Computed values

Within optB88-vdW, the (11-20) surface of ilmenite NaSbO3 (R-3) (10.7 Å film) (remark: doubtful: it includes the strain energy of another functional's geometry) is found to have a surface energy σ of 1.1 J/m².